Computed values

r2SCAN predicts that Ti6O (P-31m) (+3.6% uniaxial strain along [0001]) has an average strain perpendicular to the loading direction of -0.756 %.
MACE-MPA-0 (machine-learned potential) gives WMoSiGe$_{3}$ (Cm) (+1% uniaxial strain along [100], other dimensions held) a lowest ω$_{opt}$(Γ) (< 0 if imaginary) of 119.7 cm^-1.